Calculated properties

With r²SCAN+rVV10, we obtain for m-phase Hf0.75Zr0.25O2 (P21/c) with a silicon content of 3.12% of all cations (stress-free, Hf23Zr8SiO64 SQS supercell, one configuration) (remark: not checked against measurements) a B_H of 195 GPa and a Hill-averaged shear modulus of 92 GPa.

Calculations on P42/nmc tetragonal Hf0.5Zr0.5O2:(Ta,N), Ta on 12.5% of cation sites, N on 6.25% of anion sites (stress-free, Hf14Zr14Ta4O60N4 SQS supercell, one configuration) with r²SCAN+rVV10 (remark: not checked against measurements; the tetragonal cell is distorted, and is tetragonal only on average; the atoms moved further after the cell was relaxed, which leaves some stress) yield a B_H of 191 GPa and a Hill-averaged shear modulus of 57 GPa.

With DFT-r2SCAN, we obtain for polar orthorhombic (Pca21) HfO2 with C on 3.12% of the anion sites and compensating vacancies on 3.12% of the O sites (stress-free, Hf32C2O60 cell) (remark: not checked against measurements) a B_H of 220 GPa and a Hill-averaged shear modulus of 109 GPa.

Calculations on Tm-doped polar orthorhombic HfO2 (Pca2₁) with Tm on 6.25% of cation sites and charge-compensating vacancies on 1.56% of O sites (stress-free, Hf30Tm2O63 SQS supercell, one configuration) with DFT-HSE06 (remark: not checked against measurements) yield a B_H of 213 GPa and a Hill-averaged shear modulus of 109 GPa.

With DFT (LDA), we obtain for HfO2 (polar orthorhombic, Pca2_1) co-doped with Y on 6.25% and Ce on 3.12% of cation sites, with charge-compensating vacancies on 1.56% of the O sublattice (stress-free, Hf29Y2CeO63 SQS supercell, one configuration) (remark: not checked against measurements) a B_H of 229 GPa and a Hill-averaged shear modulus of 107 GPa.